Computed values

When intermetallic SrRhGa2 (space group No. 62) is calculated with DFT-r2SCAN, the dNN(Ga–Ga) is 2.58 angstrom, the nearest-neighbour bond length d(Rh–Ga) is 2.59 angstrom and the nearest-neighbour bond length d(Sr–Rh) is 2.96 angstrom.